Simulation summary

cubic ruthenium aluminide (RuAl) in No. 221, free-standing 0.78 nm thick (111) film, 9-atomic-layer slab with two Al-terminated surfaces by r2SCAN meta-GGA (remark: this method missed its lab check on elements' work functions) -> workfunction ϕ 4.56 eV
NO-covered Mo(111), simulation cell of 1.2 nm² in the surface plane by rev-vdW-DF2 -> work function at a coverage of 0.8 per nm² 4.46 eV, average net Bader charge on each adsorbate at 0.8 nm^-2 -1.40 e, work function at a coverage of 3.3 per nm² 4.88 eV, average net Bader charge on each adsorbate at 3.3 nm^-2 -1.38 e, work function at a coverage of 7.5 per nm² 5.56 eV, average net Bader charge on each adsorbate at 7.5 nm^-2 -1.26 e
Sc/Si-terminated ScSi(010) surface with a layer of adsorbed NO (lattice parameters c < a < b), simulation cell of 1.16 nm² in the surface plane by rev-vdW-DF2 (remark: at best metastable in rev-vdW-DF2) -> work function at a coverage of 0.9 per nm² 3.21 eV, average net Bader charge on each adsorbate at 0.9 nm^-2 -2.16 e
atomic N adlayer on Ru(101̄1), simulation cell of 0.93 nm² in the surface plane by rev-vdW-DF2 -> work function at a coverage of 8.6 per nm² 5.96 eV, average net Bader charge on each adsorbate at 8.6 nm^-2 -0.84 e, work function at a coverage of 9.7 per nm² 6.13 eV, average net Bader charge on each adsorbate at 9.7 nm^-2 -0.81 e, work function at a coverage of 11.9 per nm² 6.40 eV, average net Bader charge on each adsorbate at 11.9 nm^-2 -0.77 e